Computed values

[ωB97X-D3(BJ)] gaseous PO2⁺, singlet, cation of: phosphorus dioxide: centre-to-ligand P–O distance = 1.428 Å, O-P-O bond angle = 180 degrees
[scalar-relativistic MP2] Na–W pair (neutral atoms, isolated), lowest-lying state found, classical elastic scattering, repulsive part of the interaction, vs. relative kinetic energy (remark: not checked against measurements; less sure, as one determinant describes the pair poorly): transport cross-section σtr at E = 100 eV = 3.62 Å², transport cross-section σtr at E = 300 eV = 2.10 Å², transport cross-section σtr at E = 1000 eV = 1.09 Å², transport cross-section σtr at E = 3000 eV = 0.546 Å²
[HSE06 (partly with r²SCAN force constants) + T-matrix] beta-Ga2O3 (C2/m, no. 12), yttrium substituting for gallium, Ga_oct site, q = 0 (remark: not checked against measurements): resonance frequency for phonon scattering = 2.5 THz
[HISS] β-Si3N4, silicon–vacancy complex (Si_N–V_N), first N site 3-coordinate by Si, mean 1.74 Å, second N site 3-coordinate by Si, mean 1.74 Å, spin-only moments 1 μB (charge -1) and 0 μB (charge -2) (remark: one charge is never the lowest (negative U); such values missed their lab check): reorganization energy in charge state -1, from the optimized geometry of charge state -2 = 0.86 eV, SHR in charge state -1, from the geometry of charge state -2 = 18, effective mode energy in charge state -1, one-dimensional -1/-2 configuration coordinate = 40 meV, reorganization energy in charge state -2, from the optimized geometry of charge state -1 = 0.78 eV, SHR in charge state -2, from the geometry of charge state -1 = 17, effective mode energy in charge state -2, one-dimensional -1/-2 configuration coordinate = 38 meV
[harmonic transition-state theory on RPBE//rev-vdW-DF2] MoO(OH)Cl2(ads) → MoOCl2(ads) + OH(ads) on hexagonal MoSi2(10-11) (Si termination): log10 kf(200 °C) in s⁻¹ = 9.7, log10 kf(300 °C) in s⁻¹ = 10.3, log10 kf(400 °C) in s⁻¹ = 10.7, 300 °C reverse rate constant per site at unit coverages, log10(k/s⁻¹) = 3.3
[r²SCAN on r²SCAN+rVV10 geometries] bare amorphous InGaZnO4 substrate, Cl atom (bonded to Zr, and to In of the surface) of intact adsorbed ZrCl4, adsorbed at a surface density of 0.86 × 10¹⁴ per cm² (remark: one small patch, and a learned potential made the glass): Q_Bader of Cl (ground state) = -0.65 e, final-state Bader charge of Cl, including the core-hole charge = 0.03 e, gain in QTAIM electron population of the adsorbate due to the core hole (exaggerates the charge transfer) = 0.22
[LC-ωPBE-D3(BJ)/SMD//B3LYP-D4 with no outer waters and a literature proton hydration energy] aqueous acid–base equilibrium [Cu(HSO4)(H2O)3] ⇌ H⁺ + [Cu(SO4)(H2O)3]⁻, ligand, in any protonation state: sulfate (remark: the same calculation in ωB97M-V/SMD missed its lab check; the method's mean absolute error on like measurements is 4.1 log units): pKa value at 25 °C = 2.1
[HSE] fluorine substituting for oxygen in amorphous indium gallium zinc oxide (In:Ga:Zn = 1:2:1), in place of an O atom that was bonded to Ga at 1.82 and 1.90 Å and In at 2.20 Å, Fermi level at the bottom of the conduction band, with 1/2 F2 and 1/2 O2 as references (remark: a learned potential made the glass; not checked against measurements; one site in one model): defect formation energy, q = +1 = -0.70 eV